DFT results

formula & case & theory & remark & core-level Al 2p3/2 binding energy (from the vacuum level of the adsorbate-free surface, calibrated to one measured line) [eV] \\
\hline
clean α-Al$_{2}$O$_{3}$(0001) & surface Al atom (bonded to 3 O, and to N of the adsorbate; 0.3 Å above the adsorbate-free surface's top heavy atom) beside intact adsorbed HNMe2, coverage 0.73 per nm² & r2SCAN ΔSCF on r2SCAN+rVV10 geometries & its calibration, in a metal, may not carry over & 78.19 \\